{"compound": "Ge(110) slab with H atoms on the remaining surface sites", "system": "band of the bend of GeH bonded to three Ge (2 modes per cell) beside the reacting site before the step SiH2Cl2(g) → SiHCl2* + H* (at two bonded surface atoms (bare Ge and bare Ge)), simulation cell of 1.4 nm²", "method": "r2SCAN+rVV10", "harmonic wavenumber (intensity-weighted mean) [cm-1]": 579, "harmonic wavenumber with D in place of H [cm-1]": 413}
{"compound": "wurtzite GaN", "system": "P_N–V_N center, charge 0, Cs symmetry, atom: the defect's P, with 4 Ga as neighbours", "method": "r²SCAN", "single-atom (Einstein) wavenumber (stiffest axis, with all other atoms held) [cm-1]": 431, "single-atom (Einstein) wavenumber (middle axis, with all other atoms held) [cm-1]": 413, "single-atom (Einstein) wavenumber (softest axis, with all other atoms held) [cm-1]": 411}
{"compound": "m-HfO2", "system": "Al_Hf–W_Hf center, charge 0, spin 1/2, about C1 symmetry, nucleus: Hf with 7 O at 2.03 to 2.31 Å, 3.49 Å from the atom with the most spin", "method": "HSE", "net spin on the atom (in its Voronoi cell) [electrons]": 0.003, "net d spin on the atom (in its PAW sphere) [electrons]": 0.002}
{"compound": "Sn substituting for Ru at the Σ5 (310)[001] symmetric tilt grain boundary in RuAl with the CsCl structure", "system": "Ru substitutional site, 3.2 Å off the boundary plane, 1 solute/0.84 nm²", "method": "r²SCAN", "remark": "not checked against measurements", "segregation energy from a substitutional site in bulk RuAl (negative if bound) [eV]": 0.68}
{"compound": "ZrO2 (amorphous)", "system": "one triplet O2 molecule, lowest-energy interstitial site of one cell, centre 1.36 Å from the nearest pristine host atom, shortest contact with the host O···Zr 2.32 Å, static configuration", "method": "r2SCAN+rVV10", "remark": "a learned potential made the glass; bonds of the glass change; the search can miss sites where the gas takes an electron or reacts; the gas is partly an ion, which semilocal DFT favours; some of the gas's spin passes to the glass", "harmonic wavenumber of the guest with the glass held still (highest mode) [cm-1]": 1190, "harmonic wavenumber of the guest with the glass held still (2nd highest mode) [cm-1]": 470, "harmonic wavenumber of the guest with the glass held still (3rd highest mode) [cm-1]": 320, "harmonic wavenumber of the guest with the glass held still (4th highest mode) [cm-1]": 270, "harmonic wavenumber of the guest with the glass held still (5th highest mode) [cm-1]": 220, "harmonic wavenumber of the guest with the glass held still (6th highest mode) [cm-1]": 200}
{"compound": "Si(100)-(2×1) surface made up of H–Si–Si–NH2 dimers with all NH2 groups on one side of the row", "system": "band of the antisymmetric N-H stretch of NH2 bonded to Hf and Si (one mode per cell) at the reacting site after the step N-H* + Hf(NEtMe)4 → N-Hf(NEtMe)3* + HNEtMe, simulation cell of 1.2 nm²", "method": "r2SCAN+rVV10", "remark": "the product may have lower forms", "harmonic wavenumber [cm-1]": 3461, "anharmonic wavenumber (Morse estimate) [cm-1]": 3300, "harmonic wavenumber with D in place of H [cm-1]": 2545}
{"compound": "low-cristobalite SiO2 (101) facet carrying trimethylsilyloxy groups at 2.4/nm² and OH at 2.4/nm²", "system": "C atom (in a molecule with no bond to the surface; bonded to 3 H and C; 0.5 Å below the adsorbate-free surface's top heavy atom) of intact adsorbed Hf(MeCp)2Me(OMe), θ = 0.61 nm⁻²", "method": "HSE06 ΔSCF on r2SCAN+rVV10 geometries", "remark": "its lab check passed, but had no case like this; one of several forms of this termination", "core-level C 1s binding energy (from the vacuum level of the adsorbate-free surface, calibrated to one measured line) [eV]": 289.12}
{"compound": "hydroxylated (111) surface of bixbyite-type Y2O3 with a bridging OH coverage of 3.1 nm⁻²", "system": "surface Y atom (bonded to 6 O, and to Cl of the adsorbate; 1.4 Å below the adsorbate-free surface's top heavy atom) beside the adsorbed product of the step O-H* + TiCl4 → O-TiCl3* + HCl, θ = 0.52 nm⁻²", "method": "r2SCAN on r2SCAN+rVV10 geometries", "remark": "the product may have lower forms", "Bader charge of Y (ground state) [e]": 2.22, "Bader charge of Y (with the core hole, counting its charge) [e]": 2.52}
{"compound": "zinc-blende Si0.5Ge0.5", "system": "C_Si–V_Ge center, atomically ordered alloy, net magnetization 1 μB/cell (q = -1), 0 μB/cell (q = -2)", "method": "HSE", "remark": "the same atoms are lower as another defect", "transition level above valence band (-1/-2) [eV]": 0.85, "transition level below conduction band (-1/-2) [eV]": 0.24}
{"compound": "adsorbate-free Pd (111) facet", "system": "C atom (bonded to 3 H and O) of intact adsorbed MeOH, θ = 0.95 nm⁻²", "method": "RPBE ΔSCF on r2SCAN+rVV10 geometries", "remark": "not checked against measurements", "core-level C 1s binding-energy shift (relative to C bonded to 3 H and O in gaseous MeOH, after adding the adsorbate-free surface's work function) [eV]": -1.51}
{"compound": "Zr(NMe2)4 adsorbed on 4H-SiC(0001), with one H on each top Si atom", "system": "adsorbed as the whole molecule, 1.02 per square nanometre", "method": "r2SCAN+rVV10", "remark": "not checked against measurements", "adsorption energy (negative if bound) [eV]": -0.62}
{"compound": "amorphous In-Ga oxide (In:Ga = 1:5)", "system": "O atom (bonded to 3 Ga; 2.81 Å from the defect) at an O vacancy (charge +2; the missing O was bonded to 3 Ga; nearest metals Ga at 1.8 Å, Ga at 2.0 Å, Ga at 2.3 Å, Ga at 2.5 Å and Ga at 3.2 Å)", "method": "LAK on r2SCAN geometries", "remark": "such values missed their lab check; a learned potential made the glass; includes a lasting rearrangement of the glass", "quadrupole coupling C_Q of ¹⁷O [MHz]": 6.11}
{"compound": "NiSi", "space_group": "Pnma", "system": "Pt-N pair (Pt on Ni's site and N off-centre on a vacant Ni site), MnP type structure, 96-site supercell, 3.27 Å apart, on lattice sites 2.69 Å apart, sharing 1 host neighbour, N beside 3 Si and 1 Ni", "method": "r²SCAN", "remark": "not checked against measurements; may include binding to the vacancy beside N", "binding energy (positive if they attract) [eV]": -0.111}
{"compound": "all-amorphous Al2O3-on-SiO2 stack", "system": "Al atom (bonded to 4 O at 1.70 to 1.89 Å; 2.9 Å from the defect's centre; 3.2 Å into the amorphous Al2O3 from the interface) at an O vacancy with added 2 H (charge +2; 0.4 Å into the amorphous Al2O3 from the interface) in a stack", "method": "r2SCAN ΔSCF on HSE06 geometries", "remark": "atoms' shifts narrowly missed their lab check; one small model of the interface; includes a wider rearrangement of the stack; the frozen core made Al's shifts 12% off in test molecules", "core-level Al 2p binding-energy shift (relative to the mean line inside the amorphous Al2O3 without the defect) [eV]": 1.47}
{"compound": "Re", "space_group": "P6_3/mmc, No. 194", "system": "free-standing 0.74 nm diameter [2-1-10] nanowire, 8 atoms per period", "method": "r²SCAN", "remark": "partly reconstructed from the ideal cut", "density of states at the Fermi level [states/(eV atom)]": 0.923}
{"compound": "GeTe", "space_group": "R3m, No. 160", "system": "polar rhombohedral structure, in compression along [10-10], other stresses relaxed", "method": "r²SCAN", "transverse strain (perpendicular to the load and to [-12-10], at 0.8% compressive strain) [%]": 0.2, "transverse strain (perpendicular to the load and to [-12-10], at 2% compressive strain) [%]": 0.8, "transverse strain (perpendicular to the load and to [-12-10], at 4% compressive strain) [%]": 2.1, "transverse strain (perpendicular to the load and to [-12-10], at 6% compressive strain) [%]": 3.7, "transverse strain (perpendicular to the load and to [-12-10], at 8% compressive strain) [%]": 6.3}